* RaCd2As2 (space group P-3m1), (11-20) facet, 4.5-Å-thick slab: r2SCAN E_surf 0.52 J/m²
* Sc4Rh2CoPd (space group R-3m), (10-10) facet, 3.9-Å-thick slab: PET-OMat-S (machine-learned potential) E_surf 1.52 J/m²
* CsKC2 (space group Pnma), (010) facet, 8.8-Å-thick slab: PET-MAD-S 1.6+D3(BJ) (machine-learned potential) E_surf 0.40 J/m²
* WMoGe4 (space group Cmmm), (010) facet, 4.1-Å-thick slab: PBEsol E_surf 1.70 J/m²
* Sc8Hf2Zr (space group P-1), (100) facet, 15.8-Å-thick slab: PBEsol E_surf 1.31 J/m²
* V3Cr4 (space group R3m), (11-20) surface, 8.1 Å film: HISS (remark: doubtful: it includes the strain energy of another functional's geometry) E_surf 3.48 J/m²
* Ba3MgAg2 (space group P4/mmm), (110) facet, 8.6-Å-thick slab: PBEsol E_surf 0.47 J/m²
* HfTi2Al4 (space group I4/mmm), (101) facet, 12.4-Å-thick slab: r2SCAN E_surf 1.85 J/m²
* TaAsTe (space group Immm), (001) surface, 12.9 Å film: r2SCAN+SOC (remark: doubtful: it includes the strain energy of another functional's geometry) E_surf 1.13 J/m²
* Ag2Al (space group C2/c), (100) facet, 3.5-Å-thick slab: r2SCAN E_surf 1.14 J/m²
* FeRhPdZn (space group F-43m), (110) facet, 4.2-Å-thick slab: MACE-MPA-0 (machine-learned potential) E_surf 1.45 J/m²
* W3Cr2 (space group P4/mmm), (110) surface, 8.6 Å film: HSE06 (remark: doubtful: it includes the strain energy of another functional's geometry) E_surf 3.83 J/m²
* Mg2Rh (space group Cmcm), (110) facet, 12.4-Å-thick slab: r2SCAN+rVV10 (remark: doubtful: it includes the strain energy of another functional's geometry) E_surf 1.61 J/m²
* Pb3SnSSe3 (space group Cm), (010) facet, 8.5-Å-thick slab: PBEsol E_surf 0.34 J/m²
* In3NAsSb (space group Cm), (010) facet, 8.2-Å-thick slab: PBEsol E_surf 0.45 J/m²
* Np2Pt2In (space group P4/mbm), (100) surface, 7.6 Å film: r2SCAN (remark: not the ground state; doubtful: it includes the strain energy of another functional's geometry) E_surf 1.35 J/m²
* NiAu5Cu6 (space group Cmmm), (010) facet, 17.5-Å-thick slab: r2SCAN+rVV10 (remark: doubtful: it includes the strain energy of another functional's geometry) E_surf 1.61 J/m²
* MgPrGa (space group P-62m), (10-10) surface, 6.4 Å film: PBEsol E_surf 1.19 J/m²
* AuTlS2 (space group P4/mbm), (100) surface, 11.1 Å film: PBEsol E_surf 0.16 J/m²
* Rb2PdH4 (space group I4/mmm), (100) facet, 9.0-Å-thick slab: r2SCAN+rVV10 (remark: doubtful: it includes the strain energy of another functional's geometry) E_surf 0.29 J/m²
* BaMgBiH (space group P3m1), (11-20) surface, 12.0 Å film: MS-PBEl (remark: doubtful: it includes the strain energy of another functional's geometry) E_surf 0.51 J/m²
* Mg2Cd3Se2Te3 (space group I-4m2), (100) facet, 4.5-Å-thick slab: PET-OMat-S+D3(BJ) (machine-learned potential) E_surf 0.39 J/m²
* CoS2Cl2 (space group C2/m), (001) surface, 20.9 Å film: PBEsol E_surf 0.38 J/m²
* RhNi3 (space group Pm-3m), (111) facet, 8.2-Å-thick slab: PBEsol E_surf 2.20 J/m²